Computed values

HSE06-D3(BJ)//r2SCAN+rVV10 gives the ligand transfer F* + SiBr4 → Br* + SiFBr3, which hands Br to a top Hf atom (originally bonded to 5 F and 3 O) on fluorinated (-111)-oriented slab of monoclinic HfO2 with 18.3 × 10¹⁴ fluorine atoms per cm² (lateral cell area of 1.31 nm²) (remark: r2SCAN+rVV10 missed its lab check on barriers; a higher saddle may lie on the way; a lower path may exist; the product has a lower form; the starting site has a lower form; the surface is metastable, as it has a lower form) an overall barrier (largest rise from any state to a later one, desorption included) of 1.70 eV.